Calculated properties

* SrCoMnN2 (space group Pc): r2SCAN volume 13.1 Å³ per atom
* Ra4BaThNb2O12 (space group C2/m), no spin: HSE06 calculated band gap 4.68 eV
* MnMo3 (space group Pm-3n, No. 223), double counting: fixed, bands: r2scan, kelvin: 600: r²SCAN+DMFT at 600 K with a fixed double counting magnetic ions' share of the states at the poorer edge of the gap by DMFT, taken as 0 if there is no gap or a wide band sets it 0.00 %
* lanthanum cobaltate (space group C2/c, No. 15): HSE06 calculated band gap 2.39 eV; vs experiment: LaCoO3 (R-3c): band gap 0.3 eV
* chromium monosilicide (space group P213, No. 198): r2SCAN bulk modulus 159 GPa
* GdBaTe2 (space group P63/mmc, No. 194): r2SCAN (remark: the magnetic order is undecided) magnetic moment 0.00 μB per atom
* FeNb2 (space group P-3m1, No. 164), (10-10) face: r2SCAN surface energy 2.37 J/m²
* HgNi3O4 (space group P-3m1), start: HSE06: G0W0@HSE06 band gap by G0W0 from HSE06 1.84 eV, least direct gap within one spin by G0W0 from HSE06 2.12 eV, splitting of the conduction edge between the spins by G0W0 from HSE06 0.00 eV, splitting of the valence edge between the spins by G0W0 from HSE06 0.00 eV
* YCa2P (space group Pnma, No. 62), NSP calculation: r2SCAN calculated band gap 0.00 eV
* In7Si2 (space group P21/c, No. 14): r2SCAN formation energy 0.01 eV per atom
* InLi4O2 (space group P3m1, No. 156): r2SCAN density 3.74 g/cm³, energy above competing phases 153 meV/atom, cohesive energy 3.60 eV/atom, states at Fermi level 0.09 per eV per atom
* AlPO4 (space group P21/c): HSE06 calculated band gap 7.44 eV; vs experiment: AlPO4 (phase not stated): optical gap 8.1 eV
* InSbSe (space group Pm, No. 6): HSE06, with r²SCAN's spin-orbit correction calculated band gap in the cell 1.31 eV
* FeSc2Al2O6N (space group P63mc): r²SCAN+U largest atomic moment 3.63 μB, magnetisation 0.00 T, lead of parallel spins over the best other order -413 meV per magnetic atom
* SnMoN (space group P-1): r²SCAN+rVV10 volume 16.0 Å³ per atom
* WCrO3 (space group R-3, No. 148): r²SCAN+U largest atomic moment 2.41 μB, magnetisation 0.00 T, lead of parallel spins over the best other order -264 meV per magnetic atom